Calculated properties

| Compound | Symmetry | Case | Method | Remark | Result |
|---|---|---|---|---|---|
| anatase TiO2 | I41/amd | Cr on Ti's site, charge +2, spin 1, about Cs symmetry, nucleus: Ti with 6 O at 1.86 to 2.02 Å, 3.0 Å from the atom with the most spin, mean of 2 alike | r²SCAN on HSE06 geometries | not checked against measurements; a lower, rearranged state exists; the ground state is unsure | quadrupole coupling constant eQV_zz/h for titanium-47 12.2 MHz |
| HfSiO4 | I41/amd | N on O's site next to Ti on Hf's site, charge 0, spin 1/2, about Cs symmetry, nucleus: Ti with 7 O at 2.01 to 2.27 Å and 1 N at 2.06 Å, part of the defect, 2.06 Å from the atom with the most spin | DD-PBE0 on HSE06 geometries | not checked against measurements | quadrupole coupling constant eQV_zz/h for titanium-47 35.7 MHz |
| monoclinic HfO2 | P21/c | Lu on Hf's site next to Ti on Hf's site, charge +1, spin 1, about C1 symmetry, nucleus: Ti with 7 O at 1.82 to 2.22 Å, part of the defect, 2.08 Å from the atom with the most spin | HSE06 | not checked against measurements | quadrupole coupling constant eQV_zz/h for titanium-47 24.9 MHz; electric field gradient asymmetry parameter 0.66 |
| antiferrodistortive SrTiO3 | - | Ti-site Re, charge +1, spin 1, about C1 symmetry, nucleus: Ti with 6 O at 1.90 to 2.00 Å, 3.91 Å from the atom with the most spin | r²SCAN on HSE06 geometries | not checked against measurements; some of the distortion may be the host's own | quadrupole coupling constant eQV_zz/h for titanium-47 -3.11 MHz |
| 4H-SiC | - | defect pair of Si-site Ti and C-site Cl, 4H polytype, charge 0, spin 1/2, on the quasi-cubic site of C and the quasi-cubic site of Si, about Cs symmetry, nucleus: Ti with 4 C at 1.96 to 2.39 Å, 1 Cl at 2.41 Å and 1 Si at 2.64 Å, part of the defect and with the most spin | DD-PBE0 on HSE06 geometries | not checked against measurements; the ground state is unsure | quadrupole coupling constant eQV_zz/h for titanium-47 52.7 MHz |
| MgO | - | defect pair of an O vacancy defect and Mg-site Ti, charge 0, spin 1, about C4v symmetry, nucleus: Ti with 5 O at 2.14 to 2.27 Å, part of the defect and with the most spin | PBEsol on HSE06 geometries | not checked against measurements | quadrupole coupling constant eQV_zz/h for titanium-47 -26.1 MHz |
| BN | F-43m | Ti on B's site, charge -1, spin 1, about Td symmetry, nucleus: Ti with 4 N at 1.89 Å, part of the defect and with the most spin | r²SCAN on HSE06 geometries | not checked against measurements | quadrupole coupling constant eQV_zz/h for titanium-47 0.00 MHz |